DFT results

| compound | symmetry | theory | atomic volume [Å³ per atom] |
|---|---|---|---|
| orthorhombic Ta4NbBi | Amm2 | HSE06 | 18.8 |